Q: What does HISS give for interstitial O in amorphous In-Zn oxide (In:Zn = 5:1) (at a site where it rests at charge 0 as a peroxide ion, with O bonded to In at 2.26 Å, In at 2.33 Å, and O bonded to Zn at 2.06 Å, In at 2.29 Å, In at 2.36 Å, Fermi level at the conduction band minimum, against ½O2) (remark: a learned potential made the glass; not checked against measurements, and a related check on crystals missed; one site in one model; includes a lasting rearrangement of the glass)?
A: The E_form, charge state -2 is -1.56 eV.

Q: What does r2SCAN+rVV10//rev-vdW-DF2 give for solid Cd(diglyme)(hfac)2 (molecular crystal, space group P-1, 4 formula units per primitive cell) (remark: the same calculation in rev-vdW-DF2 missed its lab check on differences between like compounds; melting and decomposition are ignored)?
A: The decadic logarithm of the saturation pressure p_sat in Pa at 25 °C is -7.0, the decadic logarithm of the saturation pressure p_sat in Pa at 75 °C is -3.2, the decadic logarithm of the saturation pressure p_sat in Pa at 125 °C is -0.3, the decadic logarithm of the saturation pressure p_sat in Pa at 175 °C is 1.9 and the sublimation temperature T_sub at a vapour pressure of 1 mmHg is 454 K.

Task: estimate the GGA-PBEsol result for the band of the scissor of NH2 bonded to Si (3 modes per cell) at the reacting site before the step N-H* + Si(nPr)(OMe)3 → N-Si(nPr)(OMe)2* + MeOH on β-Si3N4(0001) (NH2: 6.0 nm⁻², NH: 6.0 nm⁻²) (simulation cell of 1.5 nm²) (remark: not checked against measurements; rough, from few k-points).
Answer: infrared band strength per cell, summed over the two in-plane axes 29 km/mol

Task: estimate the r2SCAN ΔSCF result for the P_In–Se_P center in cubic InP [F-43m, no. 216] (charge +1, atom: Se with 3 In at 2.61 to 2.62 Å and 1 P at 3.12 Å, part of the defect) (remark: such values missed their lab check, which had only other elements; one k-point can split like atoms by about 0.3 eV).
Answer: Se 3d core-level binding energy shift relative to substitutional Se on the P site in charge state +1 -0.83 eV, initial-state term of ΔE_B(Se 3d) (reference: Se on the P site, defect charge +1) -0.89 eV and core-hole screening contribution to the Se 3d binding-energy shift with respect to substitutional Se_P with charge +1 0.06 eV

Q: What does DD-PBE0 on HSE06 geometries give for the C_O–Ga_Hf center in HfO4Zr [Pc, no. 7] (polar orthorhombic phase, Hf and Zr in alternate (001) planes, charge 0, spin 1/2, on the O site with 2 Hf and 1 Zr at a mean 2.11 Å, about C1 symmetry, nucleus: Hf with 7 O at 2.09 to 2.29 Å, 3.06 Å from the atom with the most spin) (remark: this charge is never the stable one)?
A: The integrated spin magnetization in the atom's Voronoi volume is 0.008 electrons.

Q: What does rev-vdW-DF2 give for an ordered monolayer of the alcohol C4H10O (R-OH → RO* + H*, R = butyl, H* on a surface anion) on bare rutile TiO2(110) (remark: not checked against measurements; sensitive to the slab's thickness; a small difference, which magnifies errors; at one density or more, protons moved, so the layer isn't quite the equation's product)?
A: The differential reaction energy per molecule from 2.61 to 3.49 molecules/nm² (negative = favorable) is -1.7 eV.

Task: estimate the r²SCAN result for an O atom (bonded to 3 Ga; 3.41 Å from the defect) at an O vacancy (charge +2; the missing O was bonded to 3 Ga; nearest metals Ga at 2.4 Å, Ga at 2.5 Å, Ga at 2.7 Å, Ga at 3.1 Å and Ga at 3.7 Å) in amorphous Ga2O3 (remark: such values missed their lab check; a learned potential made the glass; includes a lasting rearrangement of the glass).
Answer: C_Q(¹⁷O) -4.95 MHz and asymmetry parameter η of the electric field gradient tensor 0.83

Q: What does HISS give for a Ta_i center in α-Al2O3 [R-3c, no. 167] (total magnetic moment 1 μB for q = +2 and 2 μB for q = +1) (remark: one charge is never the lowest (negative U); such values missed their lab check)?
A: The relaxation energy in charge state +2, from the equilibrium geometry of charge state +1 is 1.15 eV, the Huang–Rhys factor in charge state +2, starting from the geometry of charge state +1 is 22, the effective phonon energy at charge +2, +2/+1 configuration coordinate is 41 meV, the relaxation energy in charge state +1, from the equilibrium geometry of charge state +2 is 1.17 eV, the Huang–Rhys factor in charge state +1, starting from the geometry of charge state +2 is 21 and the effective phonon energy at charge +1, +2/+1 configuration coordinate is 45 meV.